Simulation summary

[r2SCAN+rVV10] ZrSn2SeS5 (space group P3m1): density = 4.48 g/cm^3, energy relative to the most stable decomposition products = 26 meV/atom, crystal binding energy relative to isolated atoms = 4.35 eV per atom